Simulation summary

Ba$_3$TiTa$_2$O$_9$ in P$\bar{1}$, no. 2 by r2SCAN+U => volume per atom 14 Å³ per atom
NaIn2PuBr6 in R3 by r2SCAN+U => volume per atom 36 Å³ per atom
SrLa$_2$IrO$_6$ in P2$_1$/c, no. 14 by DFT (r2SCAN) => volume per atom 15 Å³ per atom
Fr$_2$KV$_3$F$_{12}$ in R$\bar{3}$, no. 148 by r2SCAN+U => volume per atom 17 Å³ per atom